* wurtzite GaN, S dopant on a N site, charge +1, C3v symmetry, local vibrational mode: the 2nd highest of 2, 2-fold degenerate, in a phonon gap: r2SCAN share of the mode's kinetic energy (on the defect's S) 0.77, share of the mode's kinetic energy (on a Ga 2.25 Å from the defect's S, the highest in share of 3 such) 0.08, share of the mode's kinetic energy (on a Ga 2.25 Å from the defect's S, the 2nd highest in share of 3 such) 0.07, share of the mode's kinetic energy (on a Ga 2.25 Å from the defect's S, the 3rd highest in share of 3 such) 0.05